First-principles data

formula  symmetry  method  formation energy per atom [eV per atom]
Cd2P3Cl  C2/c  DFT (r2SCAN)  -0.49